Formula  Symmetry  Case  Theory  Calculated band gap energy E_g of the photodiode material [eV]
NbSeSCl2  C2/m  wavelength: 355, thickness: 2000, diameter: 80, bias: 5, gap: HSE06, bands: semilocal  HSE06, with r²SCAN's spin-orbit correction  2.00